Computed values

rhombohedral ZnSn(BO3)2 (space group R-3) / r2SCAN meta-GGA / highest phonon frequency: 1402 cm-1 / highest longitudinal phonon frequency at gamma: 1402 cm-1 / mean phonon frequency: 536 cm-1 / Debye temperature of the mean phonon frequency: 1028 K / widest phonon gap: 283 cm-1 / zero point energy: 99.6 meV/atom